- ordered AlAs0.25Sb0.75 [Pmm2]: r2SCAN+D4 (remark: doubtful) hole mass (harmonic mean over directions) 0.225 m_e
- Ba3Lu2S6 [I4/mmm]: LDA hole mass (harmonic mean over directions) 0.649 m_e
- Cd2Hg2S3Se [Pmm2]: TASK hole mass (harmonic mean over directions) 0.290 m_e
- Al2Ga2GeSb2Te [C2]: PBEsol hole mass (harmonic mean over directions) 0.224 m_e, shear modulus (Hill average) 29.44 GPa, Young's modulus (Hill average) 74.33 GPa, highest zone-centre vibration of the computed cell 349.4 cm⁻¹, energy of mixing from Ga4GeSb2Te and Al4GeSb2Te in the I-42m structure 2.140 meV/atom, Poisson's ratio (Hill average) 0.263